[r2SCAN] orthorhombic Al2In2P3As (space group Amm2), on the lattice of In2Al2P3Sb: average nearest-neighbor distance = 2.490 Å, avg. NN distance at the As site (4 neighbors) = 2.572 Å
[r2SCAN] orthorhombic Al2In2AsSb3 (space group Pmm2), on the lattice of In2Ga2AsSb3: theoretical minimum direct band gap = 0.747 eV